First-principles data

When an In atom (bonded to 5 O and 1 H; to 6 O without the defect; 2.28 Å from the defect) at an O vacancy holding two H (charge +2; as one H on metal and a hydroxyl; the missing O was bonded to 2 In, 1 Ga and 1 Zn; nearest metals Ga at 1.7 Å, Zn at 2.2 Å, In at 2.3 Å, In at 2.3 Å and In at 3.7 Å) in non-crystalline InGaZnO₄ formed by cooling at 270 kelvin per picosecond is calculated with r2SCAN (remark: such values missed their lab check, which had only other elements; a learned potential made the glass), the quadrupole coupling constant C_Q of ¹¹⁵In is 198 MHz and the ηQ is 0.18.